zincite (ZnO), O-site vacancy complexed with a Ga atom occupying a Zn lattice site, total spin moment of 0 μB in the +3 charge state and 1 μB in the +2 charge state, with a metastable structure in the +3 charge state by r2SCAN meta-GGA (remark: one charge is never the lowest (negative U); the pair isn't bound at some charges; such barriers missed their lab check, and real ones can be far lower) => classical capture barrier from the configuration-coordinate curves (hole capture at charge +2) 0.20 eV
wurtzite AlN (P6$_3$mc), P atom occupying an Al lattice site, M$_{tot}$ = 1 μ_B at q = -1, M$_{tot}$ = 0 μ_B at q = -2 by r2SCAN meta-GGA (remark: one charge is never the lowest (negative U); such barriers missed their lab check, and real ones can be far lower) => classical capture barrier from the configuration-coordinate curves (electron capture at charge -1) 0.00 eV, Marcus capture barrier (electron capture at charge -1) 0.00 eV
ordered Hf$_{0.5}$Zr$_{0.5}$O$_2$ (Pc), H interstitial defect complexed with an O-site vacancy, on the O sublattice with 2 Hf and 1 Zr neighbours, average bond length 2.11 Å, total magnetization 1 μB for q = +2 and 0 μB for q = +1, in a metastable structure at q = +1 by DD-r2SCAN (remark: one charge is never the lowest (negative U); the pair isn't bound at some charges; from an extrapolated curve; such barriers missed their lab check, and real ones can be far lower) => classical capture barrier from the configuration-coordinate curves (electron capture at charge +2) 0.31 eV
anatase TiO2 (I41/amd), vacancy of Ti, net spin 0 μB at charge -2 and 1 μB at charge -3, in a metastable form at charge -2 by r2SCAN meta-GGA (remark: one charge is never the lowest (negative U); one vibration describes it poorly; the host also self-traps holes; from an extrapolated curve; such barriers missed their lab check, and real ones can be far lower) => classical capture barrier from the configuration-coordinate curves (hole capture at charge -3) 0.45 eV